Computed values

A surface Hf atom (bonded to 6 O; 0.8 Å below the adsorbate-free surface's top heavy atom) beside intact adsorbed iPrOH on clean monoclinic HfO$_{2}$(001) surface (adsorbed at an areal density of 0.95/nm²) was studied in PBEsol ΔSCF on r2SCAN+rVV10 geometries (remark: its lab check passed, but had no case like this; the surface is metastable, as it has a lower form; its calibration, in a metal, may not carry over; at best metastable, as a reacted form is lower; a bond of the surface opens; less sure for a transition metal in a compound), where its core-level Hf 4f7/2 binding energy (from the vacuum level of the adsorbate-free surface, calibrated to one measured line) equals 21.60 eV.
Within r2SCAN on r2SCAN+rVV10 geometries, the reaction Ge-Se + HCl → Ge-Cl + H-Se of one molecule with one Ge-Se bond in amorphous-phase GeSe$_{2}$ (for one 2.5 Å Ge–Se bond chosen for its low-energy transition state, attacked Ge coordinated by 3 Se, leaving Se by 2 Ge, Ge–Se–Ge angle 93°) (remark: the same calculation in r2SCAN+rVV10 missed its lab check on reaction energies; a learned potential made the glass) is found to have a reaction energy (from the free gas and the empty glass, negative if favourable) of 0.23 eV.
An ordered monolayer of the silanetriol C10H7F17O3Si (O-H* + R-Si(OH)3 → O-Si(OH)2R* + H2O, R = 1H,1H,2H,2H-perfluorodecyl) on α-Al$_{2}$O$_{3}$(1$\bar{1}$02), hydroxylated with 4.1 singly coordinated (terminal) OH and 4.1 bridging OH per nm² (2-molecule cell, 2.74 molecules/nm²) was studied in optB88-vdW on rev-vdW-DF2 geometries (remark: this kind of calculation missed its lab check; such changes were mostly too negative; the silanes aren't cross-linked), where its change in work function on coating (the step in the vacuum level, with no band bending) equals 0.93 eV.
Within r2SCAN, Al_Si near the SiO$_{2}$/Al$_{0.25}$Ga$_{0.75}$N polar-face interfaces (1.3 Å into amorphous SiO$_{2}$ from interface 2 (N face, (000$\bar{1}$), of Al$_{0.25}$Ga$_{0.75}$N), site bonded to 1 N + 3 O) (remark: one site in one model; shallow levels aren't counted) is found to have a stable charge with the Fermi level at the VBM of Al0.25Ga0.75N of 0.00 e and a stable charge with the Fermi level at the CBM of Al0.25Ga0.75N of -1 e.
a short-circuited capacitor of tetragonal P4mm PbTiO$_{3}$(001) with VN(001) electrodes (16 cation planes, TiO$_{2}$ at the bottom and PbO at the top, NaCl-type VN electrodes coherently strained to the film, abrupt single-domain) was studied in PBEsol on r2SCAN+rVV10 geometries (remark: not checked against measurements; the electrode is strained by up to 5.3%; sensitive to spin; carriers spilled into the film in r2SCAN+rVV10, so barriers and fields reflect a pinned band edge, not the interface; electrons in the film probably pin an interface's barrier; sensitive to the k-mesh), where its difference between the polarities in the two interfaces' mean electron barrier (polarized up minus down) equals 0.17 eV.
Within PBE0-D3(BJ)/SMD//B3LYP-D4, the aqueous cleavage of the B-O bond of BF2-OSi(OH)3 (a cluster model of borosilicate glass) by HF with H3PO4 (3 further explicit waters, etchant at 1 mol/L, its parts already together, associative path) (remark: this method missed its lab check; rough, as its top isn't a saddle) is found to have a Gibbs energy barrier at 25 °C (largest rise from the reactants or any minimum reached first) of 86.1 kJ/mol and a log10 of the Eyring rate per bond in s⁻¹ (25 °C, 1 mol/L of preassociated etchant) of -2.3.
Within r2SCAN, migration of the rhodium interstitial in Ta in Im$\bar{3}$m (remark: not checked against measurements) is found to have a solution energy at the highest saddle (against bulk Rh) of 2.66 eV.
the gas-phase dissociative ionization e⁻ + SbH2(SMe) → SbH2 + SMe⁺ (rearranged) + 2 e⁻ was studied in B2GP-PLYP-D3(BJ)//ωB97X-D3(BJ) (remark: not checked against measurements), where its thermochemical threshold energy at 0 K equals 10.25 eV.
Within PBEsol on r2SCAN geometries, substitutional Re on the Ta site in amorphous TaC (mean value over the sites sampled) (remark: not checked against measurements; a learned potential made the glass) is found to have a substitution energy (against bulk Re and bulk Ta) of 1.53 eV.
the gas-phase dissociation GeF(hmds) → Ge(hmds) + F (hmds: bis(trimethylsilyl)amido) was studied in ωB97M-V//ωB97X-D3(BJ) (remark: not checked against measurements), where its bond dissociation energy at 0 K equals 5.58 eV.
Within r2SCAN+rVV10, a shorted capacitor of polar (Pca21) ZrO2 (111) between Ru(0001) electrodes (6 cation planes thick, hcp Ru strained to fit the film, abrupt single-domain model, polarization counted from cubic fluorite, with 1/2 O removed and 1/2 N added for each outermost cation at its top interface, polarized away from the top interface) (remark: the same calculation in HSE06 missed its lab check) is found to have an electron barrier (interface that the polarization points away from) of 1.54 eV, an electron barrier (interface that the polarization points toward) of 1.86 eV, a hole barrier (interface that the polarization points away from) of 2.85 eV and a hole barrier (interface that the polarization points toward) of 2.52 eV.
Within r2SCAN on HSE06 geometries, Si on In's site next to a vacancy of P in zinc-blende InP in F-43m (charge +1, spin 1/2, about Cs symmetry, nucleus: P with 1 Si at 2.28 Å and 3 In at 2.61 to 2.62 Å, 2.28 Å from the atom with the most spin, mean of 3 alike) (remark: the isotropic part lacks core polarization) is found to have an isotropic ³¹P hyperfine coupling a of 81.1 MHz and an axial ³¹P hyperfine coupling b (A∥ = a + 2b) of 17.8 MHz.
Within PBEsol on r2SCAN geometries, substitutional Na on the Ti site in amorphous Ru$_{50}$Ti$_{50}$ (mean value over the sites sampled) (remark: not checked against measurements; a learned potential made the glass; only 1 site gave a value) is found to have a substitution energy (against bulk Na and bulk Ti) of 3.36 eV.
Platinum replacing zirconium ($\mathrm{Pt_{Zr}}$) in ordered Hf$_{0.5}$Zr$_{0.5}$O$_{2}$ in P2$_{1}$ (ordered alloy, elemental reference states for all atomic chemical potentials) was studied in HSE06 (remark: a hybrid suits this metal reservoir poorly; not checked against measurements), where its formation energy with Fermi level in mid gap equals 10.45 eV, its most stable charge with Fermi level in mid gap equals 0.00 e, its formation energy with Fermi level at valence band top (charge +3) equals 7.84 eV, its formation energy with Fermi level at valence band top (charge +1) equals 9.41 eV, its formation energy with Fermi level at valence band top (charge 0) equals 10.45 eV and its formation energy with Fermi level at valence band top (charge -1) equals 13.33 eV.
Sulfur replacing oxygen paired with sulfur replacing oxygen ($\mathrm{S_{O}}$–$\mathrm{S_{O}}$) in α-quartz O$_{2}$Si (charge +1, spin 1/2, about C2 symmetry, nucleus: O with 2 Si at 1.60 to 1.63 Å, 3.06 Å from the atom with the most spin, mean of 2 alike) was studied in HSE06, where its isotropic ¹⁷O hyperfine coupling a equals -2.13 MHz, its axial ¹⁷O hyperfine coupling b (A∥ = a + 2b) equals -1.03 MHz, its quadrupole coupling eQVzz/h of ¹⁷O equals -5.19 MHz, its field-gradient asymmetry η equals 0.24, its net spin on the atom (in its Voronoi cell) equals 0.007 electrons and its net p spin on the atom (in its PAW sphere) equals 0.004 electrons.
Within HSE06 on r2SCAN geometries, InGaZnO4 (R3m) with Mn on 11.1% of the Ga sites (1.4×10²¹ cm⁻³) (crystal with Ga and Zn in separate layers, periodic array of neutral dopants, at the undoped r2SCAN lattice, no spin-orbit coupling) (remark: not checked against measurements; other states lie between the host-like edges) is found to have a computed change in the band gap on doping (between the host-like band edges) of 0.079 eV and a computed gap between the doped cell's filled and empty bands (at the sampled k-points) of 3.014 eV.